DFT results

HSE06 run on Au1 Pt3 Y2 (No. 99) finished: ΔHf = -1.0 eV atom⁻¹
GAM run on Ga5 In1 Sr2 Zn2 (No. 5) finished: ΔHf = -0.1 eV atom⁻¹
HSE06 run on Al1 Ni1 Ru2 (No. 225) (remark: doubtful: it includes the strain energy of another functional's geometry) finished: ΔHf = -0.2 eV atom⁻¹
r2SCAN run on Pd2AgSb (P4/mmm) finished: ΔHf = -0.2 eV atom⁻¹